Calculated properties

PET-MAD-S 1.6 (machine-learned potential) run on LaAgZnAl2 (Imm2, no. 44) finished: bulk elastic modulus = 78 GPa
r2SCAN run on AgSbSe (Pnma, no. 62) finished: average volume per atom = 29.5 A^3/atom
PBEsol run on CdTe, sheared by +2.25% between the [001] and [110] axes (remark: doubtful) finished: ε_∞ (isotropic average) = 9.071, mean phonon thermal conductivity κ_ph at a temperature of 300 K = 6.543 W/m-K, orientation-averaged phonon thermal conductivity at room temperature for isotopically pure material = 6.697 W/m-K, isotropically averaged refractive index n(λ → ∞) = 3.012; vs measured: unstrained CdTe (F-43m): thermal conductivity = 6.2 W/(m K), refractive index = 2.6 (approximate); unstrained CdTe (zincblende, F-43m): electronic permittivity = 7.1 (300 K)
PBEsol+D3 run on LiLaTe2 (R-3m, no. 166) (remark: without LO-TO splitting) finished: highest-frequency Γ mode without LO–TO splitting = 240 cm^-1